Simulation summary

According to hybrid DFT (HSE06), Mo3Re2C (P4132) (r2SCAN structure) has a Sharvin conductance per unit area through the (001) plane of 0.394 ×10¹⁵ S/m², a Sharvin conductance per unit area through the (110) plane of 0.368 ×10¹⁵ S/m² and a Sharvin conductance per unit area through the (111) plane of 0.370 ×10¹⁵ S/m².
According to hybrid DFT (HSE06), InMgLi2 (Fm-3m) (remark: not checked against measurements) has a Sharvin conductance per unit area through the (001) plane of 0.621 ×10¹⁵ S/m², a Sharvin conductance per unit area through the (110) plane of 0.644 ×10¹⁵ S/m², a Sharvin conductance per unit area through the (111) plane of 0.668 ×10¹⁵ S/m² and an orientation-averaged ballistic conductance per unit area of 0.647 ×10¹⁵ S/m².
At the DFT (r2SCAN) level, L12 Ga3Sc (remark: not checked against measurements) shows a Sharvin conductance per unit area through the (001) plane of 0.818 ×10¹⁵ S/m², a Sharvin conductance per unit area through the (110) plane of 0.815 ×10¹⁵ S/m², a Sharvin conductance per unit area through the (111) plane of 0.796 ×10¹⁵ S/m² and an orientation-averaged ballistic conductance per unit area of 0.814 ×10¹⁵ S/m².
At the DFT (r2SCAN) level, LaZn2 (Imma) (r2SCAN structure, axes a < c < b) shows a Sharvin conductance per unit area through the (111) plane of 0.541 ×10¹⁵ S/m².
According to DFT (r2SCAN), PdLi2 (P6/mmm) (r2SCAN-relaxed structure) (remark: the lattice has imaginary phonons at 295 K in one or more functionals) has a Sharvin conductance per unit area through the (0001) plane of 0.830 ×10¹⁵ S/m², a Sharvin conductance per unit area through the (10-10) plane of 0.415 ×10¹⁵ S/m², a Sharvin conductance per unit area through the (11-20) plane of 0.400 ×10¹⁵ S/m² and a Sharvin conductance per unit area through the (10-11) plane of 0.716 ×10¹⁵ S/m².
According to DFT-PBEsol, MgOs3B4 (Cmcm) (r2SCAN structure, axes a < c < b) has a Sharvin conductance per unit area through the (001) plane of 0.581 ×10¹⁵ S/m², a Sharvin conductance per unit area through the (100) plane of 0.461 ×10¹⁵ S/m², a Sharvin conductance per unit area through the (010) plane of 0.210 ×10¹⁵ S/m², a Sharvin conductance per unit area through the (110) plane of 0.448 ×10¹⁵ S/m², a Sharvin conductance per unit area through the (101) plane of 0.471 ×10¹⁵ S/m² and a Sharvin conductance per unit area through the (011) plane of 0.485 ×10¹⁵ S/m².
According to DFT (r2SCAN), CdSrGe (Pnma) (r²SCAN geometry, b < a < c setting) (remark: its Fermi surface is small, so slight doping could change this greatly) has a Sharvin conductance per unit area through the (001) plane of 0.0548 ×10¹⁵ S/m², a Sharvin conductance per unit area through the (100) plane of 0.0353 ×10¹⁵ S/m², a Sharvin conductance per unit area through the (010) plane of 0.0455 ×10¹⁵ S/m², a Sharvin conductance per unit area through the (110) plane of 0.0434 ×10¹⁵ S/m², a Sharvin conductance per unit area through the (101) plane of 0.0475 ×10¹⁵ S/m² and a Sharvin conductance per unit area through the (011) plane of 0.0486 ×10¹⁵ S/m².
At the r2SCAN+SOC level, YAu3 (Pmmn) (r2SCAN structure, axes a < c < b) shows a Sharvin conductance per unit area through the (111) plane of 0.445 ×10¹⁵ S/m².